MoTi (100) surface in Cmmm, 11.1 Å thick layer; PBE+D2; computed band gap 0.00 eV
B2 AlCo; MACE-MPA-0 (machine-learned potential); formation energy -0.61 eV/atom [measured: formation enthalpy -26.4 kcal/mol (CsCl type)]
MoGeSi in I4mm; DFT-PBEsol; elastic constant C33 432.7 GPa; elastic constant C44 181.8 GPa
VGe₃ in Pm3̄n; SCAN; density of states within about 0.4 eV of the Fermi level 0.472 states/eV per atom; spin polarisation near the Fermi level -8.22 %; largest spin moment on one atom 1.818 μB
InCuF₄ (100) surface in C2/m, 3.4 Å thick layer; PET-MAD-S 1.6 (machine-learned potential); surface energy 1.06 J/m2
hcp Pd (101̄0) surface in P6₃/mmc, 9.4 Å thick layer; PET-OMat-S (machine-learned potential); surface energy 1.27 J/m2 [measured: Pd (fcc, Fm-3m): mean surface energy 2.1 J/m²]
rock-salt CdS in Fm-3m, (001) surface, 13.5 Å film; DFT (LDA); mean distance to the nearest neighbour 2.632 Å; distance between the film's outermost nuclei 10.78 Å; shortest distance between two atoms 2.583 Å
Al₂GaAsSb₂ (010) surface in Imm2, 6.4 Å thick layer; DFT-r2SCAN; ionization potential 5.18 eV
LuLaO₃ (112̄0) surface in P3m1, 5.6 Å thick layer; DFT-PBE; electron affinity 1.50 eV
AlGa₂Sb₃ in P3m1, Cd replacing Al (CdAl) (site 1 of 2), 1 out of 6; PBE+D3 (remark: doubtful: it includes the strain energy of another functional's geometry); substitution energy 0.73 eV
Mg5SSe3Te in Imm2, (100) surface, 8.6 Å film; DFT-PBE; ionization potential 5.47 eV
HfGeO₄ (100) surface in Cmmm, 6.6 Å thick layer; DFT-PBE; mean distance to the nearest neighbour 1.905 Å; distance between the film's outermost nuclei 6.325 Å; shortest distance between two atoms 1.788 Å